Calculated properties

1. a free-standing (100) film of 6 cation layers cut from antipolar orthorhombic (Pbca) Hf0.5Zr0.5O2, indexed on a 10.0 × 5.2 × 5.1 Å cell, Hf and Zr in alternate planes, with 2 × (O added as a peroxide) on each face per 27 Å² cell: one-shot HSE06 on r2SCAN+rVV10 orbitals and geometries (remark: not checked against measurements; the k-mesh can miss a band edge) bulk-referenced electron affinity (average of the two surfaces) 4.62 eV
2. free-standing HfO2 slab (parent phase: non-polar orthorhombic Pbcn, orientation: (011), cation layers: 8), Miller indices referred to a 4.9 × 5.7 × 5.2 Å cell, 2 H2O adsorbed per 38 Å² surface cell on each side: r2SCAN+rVV10 (remark: not checked against measurements; sensitive to the arrangement of H; the k-mesh can miss a band edge) electron affinity (EA) from the bulk conduction band minimum, higher-vacuum-level face 2.20 eV, electron affinity measured from the bulk EC to the lower of the two surface vacuum levels 2.16 eV
3. a free-standing (110) film of 6 cation layers cut from rutile (P42/mnm) TiO2, 2×1 cell, bare, doped with 1 La for Ti and 1 F for O per 38 Å² cell, dopants in the second cation layer: one-shot HSE06 on r2SCAN+rVV10 orbitals and geometries (remark: not checked against measurements; one-shot gaps come out too wide in this compound; the k-mesh can miss a band edge) electron affinity χ on the dopant side 4.78 eV, far-side electron affinity 4.34 eV, theoretical Eg (counting any surface states) 3.9 eV